Simulation summary

Task: estimate the r2SCAN+rVV10 result for PaRbSe<sub>3</sub> (Pm-3m).
Answer: volume 33 Å^3/atom

Q: What does r2SCAN give for Sr8LaMn (P-3m1)?
A: The volume is 52 Å^3/atom.

Task: estimate the r2SCAN result for RhSr<sub>2</sub> (Pnma).
Answer: volume 30 Å^3/atom

Q: What does PBEsol give for Lu<sub>4</sub>Pr<sub>2</sub>O<sub>9</sub> (Cm)?
A: The volume is 14 Å^3/atom.